Task: estimate the r²SCAN on HSE06 geometries result for a defect pair of Cu substituting for Zn and an O vacancy in ZnO (charge +2, spin 1/2, about Cs symmetry, nucleus: Zn with 4 O at 1.95 to 2.01 Å, 3.15 Å from the atom with the most spin, mean of 2 alike).
Answer: quadrupole coupling eQVzz/h of ⁶⁷Zn 9.15 MHz and net spin on the atom (in its Voronoi cell) 0.008 electrons